Calculated properties

optB88-vdW//r²SCAN+rVV10 predicts that tetrakis(dimethylamido)hafnium adsorbed on a full inhibitor layer of butanethiol (bound by BuSH → C4H9S* + ½ H2; 5.9 per nm²), less one molecule per cell, on Cu(100) (clean surface) (A = 1.01 nm² per cell) (remark: not checked against measurements; the reference layer relaxed to a lower form) has an adsorption energy for molecular (undissociated) adsorption, negative if favourable of -0.94 eV.
r²SCAN+rVV10 predicts that TaCl5 adsorbed on a full inhibitor layer of butanethiol (bound by BuSH → C4H9S* + ½ H2; 6.1 per nm²) on W(110) (clean surface) (A = 1.48 nm² per cell) (remark: not checked against measurements) has an adsorption energy for molecular (undissociated) adsorption, negative if favourable of -0.69 eV.
rev-vdW-DF2//r²SCAN+rVV10 predicts that bis(cyclopentadienyl)ruthenium adsorbed on α-cristobalite SiO2(101) with a surface NH2 density of 4.9 nm⁻² (A = 1.63 nm² per cell) (remark: not checked against measurements; the slab has a lower form; the surface is metastable, as it has a lower form) has an adsorption energy for molecular (undissociated) adsorption, negative if favourable of -0.69 eV.
HSE06-D3(BJ)//r²SCAN+rVV10 gives Hf(NO3)4 adsorbed on a full inhibitor layer of butanethiol (bound by BuSH + OH* → C4H9S* + H2O; 3.3 per nm²), less one molecule per cell, on amorphous HfO2 with 6.7 OH per nm² (1.19 nm² cell) (remark: not checked against measurements; one patch of a glass that a learned potential made) an adsorption energy for molecular (undissociated) adsorption, negative if favourable of -1.63 eV.
r²SCAN+rVV10 gives diethylzinc adsorbed on a full inhibitor layer of (dimethylamino)trimethylsilane (bound by SiMe3(NMe2) + H* → SiC3H9* + C2H7N; 2.7 per nm²), less one molecule per cell, on amorphous Al2O3 with 7.2 OH/nm² (A = 1.11 nm² per cell) (remark: not checked against measurements; one patch of a glass that a learned potential made; the slab has a lower form) an adsorption energy for molecular (undissociated) adsorption, negative if favourable of -1.22 eV.
optB88-vdW//r²SCAN+rVV10 predicts that aniline adsorbed on H/Ge(100)-(2×1) at one H per dimer atom (A = 1.28 nm² per cell) (remark: not checked against measurements) has an adsorption energy for molecular (undissociated) adsorption, negative if favourable of -0.49 eV.
optB88-vdW//r²SCAN+rVV10 predicts that H2O adsorbed on a full inhibitor layer of butylphosphonic acid (bound by BuPO3H2 + OH* → PC4H10O3* + H2O; 3.4 per nm²) on amorphous MoO3 with 4.1 × 10¹⁴ OH/cm² (model of Mo native oxide) (A = 1.46 nm² per cell) (remark: r2SCAN+rVV10 missed its lab check on layers' densities and losses; one patch of a glass that a learned potential made) has an adsorption energy for molecular (undissociated) adsorption, negative if favourable of -0.48 eV.
optB88-vdW//r²SCAN+rVV10 predicts that H2 adsorbed on a full inhibitor layer of trimethoxy(propyl)silane (bound by Si(nPr)(OMe)3 + H* → SiC5H13O2* + CH4O; 2.0 per nm²) on amorphous WO3 with 4.1 OH/nm² (model of the native oxide on W) (A = 1.46 nm² per cell) (remark: r2SCAN+rVV10 missed its lab check on layers' densities and losses; one patch of a glass that a learned potential made) has an adsorption energy for molecular (undissociated) adsorption, negative if favourable of -0.09 eV.
rev-vdW-DF2//r²SCAN+rVV10 predicts that bis(cyclopentadienyl)cobalt adsorbed on a full inhibitor layer of acetic acid (bound by AcOH → C2H3O2* + ½ H2; 6.8 per nm²) on bare Co(0001) (1.47 nm² cell) (remark: not checked against measurements; its electronic state is in doubt) has an adsorption energy for molecular (undissociated) adsorption, negative if favourable of -0.28 eV.
rev-vdW-DF2//r²SCAN+rVV10 predicts that (cyclopentadienyl)tris(dimethylamido)zirconium adsorbed on bare TiN(100) (1.16 nm² cell) (remark: not checked against measurements; crowded by its periodic images) has an adsorption energy for molecular (undissociated) adsorption, negative if favourable of -1.95 eV.
ωB97M-V//r²SCAN+rVV10 gives bis(ethylcyclopentadienyl)ruthenium adsorbed on a full inhibitor layer of phenol (bound by phenol → C6H5O* + H*; 1.7 per nm²) on a-Si3N4 with 4.3 NH2/nm² and 4.3 NH/nm² (A = 1.16 nm² per cell) (remark: not checked against measurements; one patch of a glass that a learned potential made; the slab has a lower form) an adsorption energy for molecular (undissociated) adsorption, negative if favourable of -1.21 eV.
optB88-vdW//r²SCAN+rVV10 gives MoCl5 adsorbed on a full inhibitor layer of butylphosphonic acid (bound by BuPO3H2 → PC4H10O3* + ½ H2; 5.2 per nm²) on bare TaN(100), cubic phase, distorted (A = 1.54 nm² per cell) (remark: not checked against measurements; its electronic state is in doubt; the adsorbed precursor is ionized, so this holds only at about one per cell; the ideal slab's distortion is peculiar to this cell) an adsorption energy for molecular (undissociated) adsorption, negative if favourable of -2.00 eV.